First-principles data

formula	system	theory	remark	energy of the initial state relative to the neutral dangling bond alone and H2 in the gas [eV]	energy of the transition state relative to the neutral dangling bond alone and H2 in the gas [eV]
a Si dangling bond (backed by three N) near the interface of Si3N4 on GaN(1-100)	4.5 Å into the amorphous Si3N4 from interface 1, total charge 0, reaction: Si• + H2 → Si-H + H	LC-ωPBE	one path at one site in one model; the released atom ends up bonded, not free; not checked against measurements	0.53	1.06